Computed values

derived from AMSET without the carriers' screening of phonons (r²SCAN's bands fitted to HSE06's, with spin-orbit coupling), and from the phonons' Boltzmann equation (r²SCAN) predicts that ordered Cd0.5Zn0.5Sb0.5As0.5 in P2_1/c, no. 14 has a peak figure of merit with holes at 600 K for the lattice scaled from 300 K of 1.10. HSE06 hybrid DFT gives MnTeO4 in P2/c, no. 13 a net moment of 0.0 μB/atom.